K2MgSnS4 [No. 82] by r²SCAN+rVV10 shifted to the HSE06 gap -> n∞ 2.03, high-frequency dielectric constant ε∞ 4.12, 589 nm refractive index 2.11, static electronic birefringence 0.095, Δn(589 nm) 0.103, constringence 16
TbTmGeI2 [No. 156] by r²SCAN+rVV10 -> ΔHf -1.42 eV per atom
KTlGa2Cl8 [No. 148] by r²SCAN+rVV10 -> Vzz at the K nucleus 0.11 ×10²¹ V/m², η of the EFG at K 0.00, magnitude of CQ(K) 0.160 MHz, K NQR frequency ν_NQR (highest line) 0.080 MHz, Vzz at the Tl nucleus -6.57 ×10²¹ V/m², η of the EFG at Tl 0.00
Ba2BiNbO6 [R-3] by r²SCAN -> Vzz at the Ba nucleus 4.69 ×10²¹ V/m², η of the EFG at Ba 0.00, magnitude of CQ(Ba) 26.7 MHz, Ba NQR frequency ν_NQR (highest line) 13.4 MHz, Vzz at the Bi nucleus 0.62 ×10²¹ V/m², η of the EFG at Bi 0.00
K2NaInSb2 [Cmce] by r²SCAN+rVV10 -> In–Sb nearest-neighbor distance 2.91 angstrom, Na–Sb nearest-neighbor distance 3.07 angstrom, K–Sb nearest-neighbor distance 3.57 angstrom
SrMnO2Cl [No. 63] by r²SCAN+U -> energy separation to the next valence band of the same spin 0.00 eV
Sr3Sb [No. 62] by r²SCAN+rVV10 -> ΔHf -0.74 eV per atom
La2CuSnS5 [No. 36] by r²SCAN -> ρ × λ (worst axis) 66.2 ×10⁻¹⁶ Ω m²
Mg3ZrIr4 [No. 229] by r²SCAN -> CIE 1976 lightness 79, color coordinate a* -2, CIELAB b* (+ yellow, − blue) 0.00, CIE 1976 a,b chroma 2
PaHSe2 [R3m] by r²SCAN+rVV10 shifted to the HSE06 gap -> calculated optical absorption onset relative to Eg 0.46 eV, threshold energy for direct absorption of 10 per micrometer 2.67 eV, absorption coefficient at 589 nm from direct transitions 0.00 per μm, η_max of an ideal 0.5 μm thick solar cell (direct transitions only) 11.0 %
CaGdCuSeS2 [Cmcm] by HSE06 -> calculated band gap Eg 2.05 eV
Ta2Co3 [Fdd2] by r²SCAN -> real permittivity ε′ at 633 nm -0.54, Im(ε) at 633 nm 35
NaRhF4 [No. 14] by r²SCAN -> energy above the ground-state hull 0.0 meV/atom, cohesion energy 3.91 eV per atom, ρ 4.36 g cm⁻³
LaMg2Ag4 [No. 139] by r²SCAN -> closest Ag–Ag contact distance 2.78 angstrom, closest Mg–Mg contact distance 2.83 angstrom, La–Ag nearest-neighbor distance 3.11 angstrom
ZnGaON [No. 29] by r²SCAN -> modulus of elasticity in shear 73.1 GPa, modulus of elasticity 192 GPa, Poisson's ratio σ 0.31, ρ 5.91 g cm⁻³, bulk modulus B 170 GPa, universal anisotropy index A^U 0.19
O'-form P2O5 by r²SCAN+rVV10 -> n(P 3p) per atom summed over filled states 1.1, mean energy of the filled phosphorus 3p states measured from the valence band edge -6.17 eV, n(O 2p) per atom summed over filled states 4.9, mean energy of the filled oxygen 2p states measured from the valence band edge -3.14 eV